DFT results

| formula | symmetry | case | theory | remark | result |
|---|---|---|---|---|---|
| Sc3Sb2Te | C2/m | ordered variant in C2/m | optB88-vdW | doubtful: it includes the strain energy of another functional's geometry | energy relative to the Immm order -0.284 meV/atom |
| HfZr2Se6 | P-31c | - | r2SCAN0 | doubtful: it includes the strain energy of another functional's geometry | energy relative to the P-31m order with 67% unlike pairs -0.027 meV/atom |
| ordered Sr0.5Ca0.5S2 | P4/nbm | - | TASK | - | mean electron effective mass 0.61 m_e |
| CuS | C2/c | - | WC | - | density of states within about 0.4 eV of the Fermi level 0.379 states/eV per atom |
| Ta5Ru | C2/m | (001) biaxial strain, ε = -1% | GGA-PBEsol | - | density of states within about 0.2 eV of the Fermi level 0.685 states/eV per atom; energy relative to the unstrained cell 3.941 meV/atom; mean in-plane stress, positive in tension -3.703 GPa |
| Zr3Co3Zn2Hg | Amm2 | (001) biaxial strain, ε = -4.5% | PBEsol+DMFT | - | theoretical band gap 0.00 eV |
| Ta2CrFeRu2 | C2/m | +1.5% uniaxial deformation along [100] | MS-B86bl | doubtful | net magnetic moment 0.20 μB/atom |
| ZrTi2C3 | Immm | - | GGA-PBEsol | - | volume 10.9 Å³/atom |